Calculated properties

ordered Cd₀.₄Zn₀.₆S₀.₂Se₀.₈ in C2, neutral zinc on the cadmium site, 40-atom supercell by HSE06 hybrid DFT => average outward displacement of the defect's nearest neighbors -0.148 angstrom, maximum change in position of a host atom 0.156 angstrom
Cs₄ZnAs₂ in R-3m by HSE06 hybrid DFT => formation energy per atom -0.5 eV atom⁻¹